DFT results

[DFT-r2SCAN] DyCr2Ge2 in I4/mmm: mean interband ε″ (800–2500 nm) = 20